{"formula": "Cu1 Sb1 Te2", "sg": "No. 65", "xc": "PET-MAD-S 1.6 (machine-learned potential)", "energy of formation [eV/atom]": 0.1}
{"formula": "Fe4 Mn1 V5", "sg": "No. 123", "xc": "PBEsol", "energy of formation [eV/atom]": -0.2}
{"formula": "Al1 La2 O6 Ru1", "sg": "No. 148", "xc": "WC", "remark": "doubtful: it includes the strain energy of another functional's geometry", "energy of formation [eV/atom]": -2.9}
{"formula": "Bi1 I6 In1 Rb2", "sg": "No. 225", "xc": "WC", "energy of formation [eV/atom]": -1.0}
{"formula": "ZrTi5N8", "sg": "Cmmm", "xc": "MACE-MPA-0 (machine-learned potential)", "energy of formation [eV/atom]": -1.3}
{"formula": "Cu3 Pd4 Pt1", "sg": "No. 47", "xc": "vdW-DF-cx", "remark": "doubtful: it includes the strain energy of another functional's geometry", "energy of formation [eV/atom]": -0.1}
{"formula": "Mg3Cu3P4", "sg": "P-43m", "xc": "r²SCAN+D3(BJ)", "remark": "doubtful: it includes the strain energy of another functional's geometry", "energy of formation [eV/atom]": -0.3}
{"formula": "V5ReFe4", "sg": "P4/mmm", "xc": "PBEsol", "energy of formation [eV/atom]": -0.2}